First-principles data

Crystal & Symmetry & Functional & Result \\
\hline
B$_{2}$MnO$_{4}$ & Pc & r2SCAN+U & theoretical density 3.79 g/cc \\
Ge$_{2}$Na$_{2}$O$_{7}$Pb$_{2}$ & P$\bar{3}$ & DFT-r2SCAN & V/N 15.3 A^3/atom \\
CoI$_{4}$Rb & P$\bar{1}$ & r2SCAN+U+rVV10 & theoretical density 4.33 g/cc; energy relative to competing phases 103 meV/atom \\
K$_{4}$Na$_{2}$O$_{3}$ & C2/m & DFT-HSE06 & computed VBM–CBM gap 2.80 eV \\
CsF$_{6}$KTl$_{2}$ & Fm$\bar{3}$m & DFT-r2SCAN & V/N 20.5 A^3/atom \\
Li2VCoAs2 & P-4m2 & DFT-r2SCAN & V/N 15.7 A^3/atom \\
Ce5Pa & I41/amd & DFT-r2SCAN & bulk elastic modulus 53 GPa \\
Cr$_{3}$Mg$_{4}$O$_{13}$ & I$\bar{4}$2m & DFT-PBE & theoretical density 2.35 g/cc; energy relative to competing phases 87 meV/atom; E$_{coh}$ per atom 5.07 eV per atom \\